DFT results

[r²SCAN+rVV10] a free-standing (101) film of 8 cation layers cut from polar orthorhombic (Pca21) HfO2, polar axis c, with 1 × (O replaced by 2 Cl) on each face per 36 Å² cell (remark: not checked against measurements; it may have no barrier to the lower form; only metastable): mean bond length of Cl bound to 1 cation (at the polarization's positive face) = 2.36 Å, mean Bader charge of Cl bound to 1 cation (at the polarization's positive face) = -0.63 e, mean bond length of Cl bound to 2 cations (at the polarization's positive face) = 2.61 Å, mean Bader charge of Cl bound to 2 cations (at the polarization's positive face) = -0.68 e, mean bond length of O bound to 2 cations (at the polarization's positive face) = 1.95 Å, mean Bader charge of O bound to 2 cations (at the polarization's positive face) = -1.20 e